DFT results

HfO$_{8}$Ti$_{2}$Zr in I$\bar{4}$
functional: PBE0
remark: doubtful: it includes the strain energy of another functional's geometry
energy relative to the composition-weighted average of HfZr$_{3}$O$_{8}$ and HfTi$_{3}$O$_{8}$ in their I$\bar{4}$2m forms: -59.63 meV/atom